| compound | system | method | remark | result |
|---|---|---|---|---|
| Ga2O3 (amorphous) | O atom (neighbours Ga at 1.85 Å (which has 4 O), Ga at 1.85 Å (4 O), Ga at 2.25 Å (5 O)), no defects, quench #1, broadening = 1 eV, energy calibrated to expt. ZnO peak | r2SCAN with half a core hole | such values missed their lab check; a learned potential made the glass | photon energy at which the O K-edge absorption cross section first reaches 0.25 Mb 532.42 eV; O K-edge XAS centroid (528–548 eV) 538.81 eV; O K-edge NEXAFS peak position (1st of 3) 534.0 eV; O K-edge absorption peak energy (2nd of 3 peaks) 538.0 eV; photon energy at the 3rd of 3 O K-edge absorption maxima 542.7 eV |
| the reaction C2H6* → 2 CH3* on Mo(321) | - | harmonic transition-state theory on rev-vdW-DF2 | this method missed its lab check on barriers | lg(k_fwd/s⁻¹) at 200 °C -2.4; lg(k_fwd/s⁻¹) at 300 °C 0.2; lg(k_fwd/s⁻¹) at 400 °C 2.0; 300 °C reverse rate constant per site at unit coverages, log10(k/s⁻¹) -9.9; log₁₀ of the surface reaction probability per collision from the gas phase at 300 °C -11.4 |
| isolated neutral Be–B atom pair | zero of energy at infinitely separated atoms, lowest electronic state obtained | scalar-relativistic CCSD(T) | not checked against measurements | interaction energy ΔE_int at 0.05 Å 4341.8 eV; interaction energy ΔE_int at 0.07 Å 2809.5 eV; interaction energy ΔE_int at 0.1 Å 1723.3 eV; interaction energy ΔE_int at 0.125 Å 1247.9 eV; interaction energy ΔE_int at 0.15 Å 945.7 eV; interaction energy ΔE_int at 0.2 Å 586.8 eV |
| gas-phase dissociative ionization e⁻ + Mg(NHMe)2 → Mg(NHMe)⁺ + NHMe + 2 e⁻ | - | CCSD(T)//ωB97X-D3(BJ) | not checked against measurements | thermochemical threshold at 0 K 10.24 eV |
| adlayer of atomic Mo on Mo/N-terminated β-Mo2N(001) | in-plane cell area 1.08 nm² | r2SCAN+rVV10//rev-vdW-DF2 | not checked against measurements; the surface itself rearranges; at best metastable in rev-vdW-DF2; lies above a mixture of thinner and denser layers in rev-vdW-DF2 | E_form per adsorbate (mean, 9.3 nm⁻², μ_Mo = bulk Mo) 1.04 eV |
| bixbyite Y2O3 | substitutional vanadium on the Y site, at the 24d position, 6 × O at ⟨d⟩ = 2.28 Å | r2SCAN with HSE06 band edges | such peaks were too low in GaN; this method missed its lab check on levels | PL band maximum ħω_max for radiative capture of a VBM hole in charge state 0 1.80 eV |
| alpha-quartz SiO2 | vacancy-Ge pair (VO–GeSi), charge 0, atom: Si with 3 O at 1.60 to 1.62 Å and 1 Ge at 2.45 Å, 1.4 Å from the defect | r²SCAN | - | ground-state Bader charge of Si 2.77 e; shift in the QTAIM atomic charge of Si from its value in the defect-free crystal -0.49 e |
| scission of surface-bound CCCCC into surface-bound CCCC and a carbon adatom on Ir(111) | - | harmonic transition-state theory on optB88-vdW//rev-vdW-DF2 | the same calculation in rev-vdW-DF2 missed its lab check on barriers | lg(k_fwd/s⁻¹) at 200 °C -2.8; lg(k_fwd/s⁻¹) at 300 °C -0.1; lg(k_fwd/s⁻¹) at 400 °C 1.8; 300 °C reverse rate constant per site at unit coverages, log10(k/s⁻¹) 0.6 |
| surface reaction Al(CH3)2Br_ads → Al(CH3)Br_ads + CH3_ads on Al3Ta(110), Al termination | - | optB88-vdW//rev-vdW-DF2 | this method puts whole depositions too far uphill | reaction energy for separately adsorbed reactants and products 0.22 eV |
| amorphous InGaZnO4 (cooled at 270 K/ps) | Zn atom (bonded to 5 O; 3.54 Å from the defect) at an O vacancy (charge 0; the missing O was bonded to 2 In, 1 Ga and 1 Zn; nearest metals Ga at 1.5 Å, Zn at 2.2 Å, In at 2.3 Å, In at 2.8 Å and Ga at 3.3 Å) | LAK on r2SCAN geometries | such values missed their lab check; a learned potential made the glass; the sign means little, as η is near 1 | ⁶⁷Zn quadrupolar coupling constant C_Q 14.7 MHz |
| TiCl2 adsorbed on N/Ti-terminated TiN(100) | - | rev-vdW-DF2 | this method missed its lab check | formation energy (reference species: Ti(s), HCl(g), H2(g)) -3.77 eV |
| a free-standing (100) film of 6 cation layers cut from monoclinic (P21/c) ZrO2 | with 1 H2O taken up on each face per 28 Å² cell | r2SCAN on r2SCAN+rVV10 geometries | the same calculation in r2SCAN+rVV10 missed its lab check | surface energy (mean of both faces, relative to the crystal and free H2O at 0 K) 0.72 J/m2; [E(slab + n H2O) − E(bare slab) − n E(H2O)]/n -1.739 eV |